First-principles data

Crystal & Case & Method & Remark & Si 2p3/2 binding energy shift with respect to Si bound to 3 Cl and another Si in gaseous Si$_2$Cl$_6$ (adsorbate-free surface's work function added) [eV] \\
\hline
clean cubic TaN(100) in a distorted geometry & Si atom (bonded to 3 Cl, and to N of the surface) of intact adsorbed Si2Cl6, surface coverage 0.65 nm⁻² & RPBE ΔSCF on r2SCAN+rVV10 geometries & not checked against measurements; the thin slab distorts; the surface is metastable, as it has a lower form; partly dissociated, with a bond stretched by over 18%; the slab is probably too thin, so it may be 0.4 eV off & -4.85 \\